Computed values

Compound  Case  Theory  Remark  Result
CH3O adsorbed on Ir(100)  1.19 nm² cell  optB88-vdW//rev-vdW-DF2  -  integral formation energy per adsorbate at 0.8 nm⁻² coverage, vs. CH4(g), H2O(g) and H2(g) 0.51 eV; integral formation energy per adsorbate at 2.5 nm⁻² coverage, vs. CH4(g), H2O(g) and H2(g) 0.51 eV; integral formation energy per adsorbate at 4.2 nm⁻² coverage, vs. CH4(g), H2O(g) and H2(g) 0.55 eV; integral formation energy per adsorbate at 5.0 nm⁻² coverage, vs. CH4(g), H2O(g) and H2(g) 0.57 eV; integral formation energy per adsorbate at 6.7 nm⁻² coverage, vs. CH4(g), H2O(g) and H2(g) 0.60 eV; integral formation energy per adsorbate at 7.6 nm⁻² coverage, vs. CH4(g), H2O(g) and H2(g) 0.73 eV
an adlayer of N(CH3)2 on Al/Cu-terminated θ-CuAl2(101)  1.41 nm² cell  RPBE//rev-vdW-DF2  not checked against measurements  integral formation energy per adsorbate at 0.7 nm⁻² coverage, vs. CH4(g), NH3(g) and H2(g) 1.85 eV; integral formation energy per adsorbate at 1.4 nm⁻² coverage, vs. CH4(g), NH3(g) and H2(g) 1.87 eV; integral formation energy per adsorbate at 2.1 nm⁻² coverage, vs. CH4(g), NH3(g) and H2(g) 1.95 eV; integral formation energy per adsorbate at 2.8 nm⁻² coverage, vs. CH4(g), NH3(g) and H2(g) 2.00 eV; integral formation energy per adsorbate at 3.6 nm⁻² coverage, vs. CH4(g), NH3(g) and H2(g) 2.11 eV; integral formation energy per adsorbate at 4.3 nm⁻² coverage, vs. CH4(g), NH3(g) and H2(g) 2.23 eV
O adlayer on the mixed Al/Ru-terminated RuAl(110) surface  1.01 nm² cell  r²SCAN+rVV10//rev-vdW-DF2  not checked against measurements; the slab's lower magnetic state isn't used  E_f per adsorbate at 1.0 nm⁻² (average, referenced to O2(g)) -3.35 eV; E_f per adsorbate at 3.9 nm⁻² (average, referenced to O2(g)) -3.29 eV; E_f per adsorbate at 5.9 nm⁻² (average, referenced to O2(g)) -3.32 eV; E_f per adsorbate at 7.9 nm⁻² (average, referenced to O2(g)) -3.27 eV